Simulation summary

According to DFT (LDA), ZnAs2 (space group Pa-3) (remark: doubtful) has an energy relative to the P-3m1 structure of 29.98 meV/atom.